Simulation summary

compound, symmetry, case, method, remark, result, experiment
MoTaS₄, -, "sheet, +0.8% in-plane biaxial strain", WC, -, electronic density of states near the Fermi level (within about 0.2 eV) 0.417 states/eV per atom, -
nickeline (nickel arsenide), -, -, LDA, -, electronic density of states near the Fermi level (within about 0.2 eV) 0.555 states/eV per atom; avg. Fermi velocity v_F 5.777 10⁵ m/s, -
tetragonal Al₂NiCo, "P4/mmm, no. 123", at 8 GPa, r²SCAN, -, electronic density of states near the Fermi level (within about 0.2 eV) 0.497 states/eV per atom; avg. Fermi velocity v_F 4.117 10⁵ m/s, -
Ru4N, Pm-3m, on the lattice of Fe4N, GGA-PBEsol, -, electronic density of states near the Fermi level (within about 0.2 eV) 0.723 states/eV per atom, -
rhombohedral ordered Si₀.₅Ge₀.₃Sn₀.₂, "R3m, no. 160", +1.5% (0001) biaxial strain, GGA-PBE, -, electronic density of states near the Fermi level (within about 0.2 eV) 0.052 states/eV per atom; strain energy 4.451 meV atom⁻¹; mean in-plane normal stress in the tension-positive convention 2.039 GPa, -
orthorhombic FeCo, "Cmme, no. 67", -, GGA-PBE, -, electronic density of states near the Fermi level (within about 0.2 eV) 1.048 states/eV per atom; avg. Fermi velocity v_F 2.787 10⁵ m/s; spin polarisation of the electronic states near the Fermi level -65.10 %; largest local magnetic moment (spin contribution) 2.517 Bohr magnetons, "FeCo (Pm-3m): ordered moment 2.9 μB (for Fe, ordered alloy, neutron diffraction and magnetometer)"
TaZrSe₄, -, "sheet, +1.6% in-plane biaxial strain", LDA, -, electronic density of states near the Fermi level (within about 0.2 eV) 0.388 states/eV per atom; strain energy 5.761 meV atom⁻¹; mean in-plane stress (σ_xx + σ_yy)/2 (negative in compression) 1.499 N/m, -
L10 ZnNi, -, +1% (001) biaxial strain, GGA-PBEsol, -, electronic density of states near the Fermi level (within about 0.2 eV) 0.358 states/eV per atom; avg. Fermi velocity v_F 6.362 10⁵ m/s; strain energy 0.457 meV atom⁻¹; mean in-plane normal stress in the tension-positive convention 0.981 GPa, -
rhombohedral antimony, -, at 2 GPa, LDA+SOC, doubtful, electronic density of states near the Fermi level (within about 0.2 eV) 0.091 states/eV per atom, -
Sn₂Zr₂SSe₇, -, "sheet, uniaxially strained in-plane by +2.4%, normal to a shortest lattice vector, remaining dimensions unchanged", WC, -, electronic density of states near the Fermi level (within about 0.2 eV) 0.195 states/eV per atom, -
monoclinic ordered Hf₀.₂₅Ti₀.₇₅N, "C2/m, no. 12", "-3% biaxial strain parallel to (100), zero out-of-plane strain", GGA-PBE, -, electronic density of states near the Fermi level (within about 0.2 eV) 0.388 states/eV per atom; strain energy 38.48 meV atom⁻¹; mean in-plane normal stress in the tension-positive convention -21.44 GPa, -
trigonal WTaS₂Se₂, "P3m1, no. 156", -, PBE+D3(BJ), -, electronic density of states near the Fermi level (within about 0.2 eV) 0.431 states/eV per atom, -
Ca2AuGaO4, P4/mmm, -, LAK, -, electronic density of states near the Fermi level (within about 0.2 eV) 0.142 states/eV per atom, -
trigonal WSiC₂, "P3m1, no. 156", -, GGA-PBE, -, electronic density of states near the Fermi level (within about 0.2 eV) 0.402 states/eV per atom, -
rhombohedral nickel(II) telluride, "R3m, no. 160", -, optB86b-vdW, -, electronic density of states near the Fermi level (within about 0.2 eV) 0.576 states/eV per atom, -
tetragonal Ni₂HfSi₂, "I4/mmm, no. 139", +2% (001) biaxial strain, GGA-PBE, -, electronic density of states near the Fermi level (within about 0.2 eV) 0.484 states/eV per atom, -
tetragonal MnCo₂Fe₃, "P4/mmm, no. 123", -, GGA-PBE, -, electronic density of states near the Fermi level (within about 0.2 eV) 0.823 states/eV per atom; spin polarisation of the electronic states near the Fermi level 16.21 %; largest local magnetic moment (spin contribution) 2.814 Bohr magnetons, -
CoNi2Si6, P-3m1, +1.5% biaxial strain in the (0001) plane, GGA-PBE, -, electronic density of states near the Fermi level (within about 0.2 eV) 0.213 states/eV per atom; mean in-plane normal stress in the tension-positive convention 4.832 GPa, -
tetragonal Al₃W, "I4/mmm, no. 139", -, GGA-PBE, -, electronic density of states near the Fermi level (within about 0.2 eV) 0.663 states/eV per atom, -
monoclinic PdPt₃Si₄, "Pm, no. 6", "+2.4% biaxial strain parallel to (100), zero out-of-plane strain", GGA-PBEsol, -, electronic density of states near the Fermi level (within about 0.2 eV) 0.251 states/eV per atom; strain energy 21.00 meV atom⁻¹; mean in-plane normal stress in the tension-positive convention 8.968 GPa, -
IrCo2Ga3, P4/mmm, -, GGA-PBEsol, -, electronic density of states near the Fermi level (within about 0.2 eV) 0.427 states/eV per atom; spin polarisation of the electronic states near the Fermi level 23.79 %; largest local magnetic moment (spin contribution) 0.317 Bohr magnetons, -
rhombohedral Ga₄InAs₂Sb₃, "R3m, no. 160", +3% (0001) biaxial strain, GGA-PBEsol, doubtful, electronic density of states near the Fermi level (within about 0.2 eV) 0.042 states/eV per atom, -
1T-palladium ditelluride, -, "-3% biaxial strain parallel to (0001), zero out-of-plane strain", GGA-PBEsol, -, electronic density of states near the Fermi level (within about 0.2 eV) 0.470 states/eV per atom; strain energy 26.23 meV atom⁻¹; mean in-plane normal stress in the tension-positive convention -6.271 GPa, -
tetragonal Pb₂PdZr, "P4/nmm, no. 129", -, GGA-PBEsol, -, electronic density of states near the Fermi level (within about 0.2 eV) 0.479 states/eV per atom, -